When BiSbI6 (space group No. 146) is calculated with PBE+D3(BJ), the c13 is 5.97 GPa, the c33 is 18.70 GPa, the c44 is 6.10 GPa and the Poisson's ratio (Voigt–Reuss–Hill average) is 0.254.